orthorhombic Hf$_{3}$ZrCN$_{3}$ (space group Pmm2, No. 25), (001) biaxial strain, ε = -2%
functional: PET-MAD-S 1.6 (machine-learned potential)
volume: 11.7 Å³/atom

trigonal MgSiNSb (space group P3m1, No. 156)
functional: TASK
calculated smallest direct gap: 1.391 eV